DFT results

α-carbon tetrafluoride, P = 6 GPa | GLLB-SC | mean electron mass 0.75 electron masses
Ga$_2$STe$_2$ [No. 12], under +3.6% shear between [001] and [010] | LDA | mean electron mass 0.28 electron masses
Ba$_5$Bi$_2$O$_2$ [No. 123] | PBEsol (remark: doubtful: the gap is so narrow that the bands may be inverted) | mean electron mass 0.14 electron masses
Mg$_4$Mo$_3$WN$_8$ [No. 44], biaxial ε$_∥$ = -1%, (001) plane | PBEsol | mean electron mass 0.58 electron masses
CClN [No. 107] | r²SCAN+D3(BJ) (remark: doubtful) | mean electron mass 1.25 electron masses
CsRbPtC2 [P3m1] | PBEsol | mean electron mass 0.32 electron masses
Zn$_6$MnO$_8$ [No. 225] | PBEsol | mean electron mass 0.25 electron masses
ZnSiPAs [No. 9] | LDA | mean electron mass 0.34 electron masses
C$_{16}$H$_{24}$B$_2$P$_2$ [No. 2], P = 2 GPa | HISS | mean electron mass 2.24 electron masses
Mg$_2$ScTaO$_6$ [No. 146] | HSE06 | mean electron mass 1.73 electron masses
Ba3In2O6 [I4/mmm], -1.5% uniaxial strain along [100] | PBEsol | mean electron mass 0.31 electron masses
NiCdF6 [R-3], -2% uniaxial strain along [0001] | r2SCAN (remark: doubtful) | mean electron mass 3.98 electron masses